DFT results

Formula, Space group, Case, Theory, Remark, Surface formation energy [J m⁻²]
rock-salt cesium fluoride (1 1 0), -, film 17.1 angstroms in thickness, RPBE, doubtful: it includes the strain energy of another functional's geometry, 0.1
lautite (CuAsS), Pnma, "(0 1 0) face, film 3.8 angstroms in thickness", r2SCAN meta-GGA, doubtful: it includes the strain energy of another functional's geometry, 0.4